First-principles data

[OFR2] Mo3Cr2 in P4/mmm, +1.2% uniaxial strain along [001]: density of states N(E) averaged over approximately EF ± 0.2 eV = 0.613 states/eV per atom, elastic strain energy = 2.295 meV/atom, uniaxial stress (tension positive) = 4.514 GPa
[r²SCAN] Pt₅Zn₃ in No. 166: theoretical density = 16.59 g/cm³, average nearest-neighbor distance = 2.733 Å, lattice constant a = 5.523 Å, c = 13.32 Å, average Zn-site bond length (12 nearest neighbors) = 2.747 Å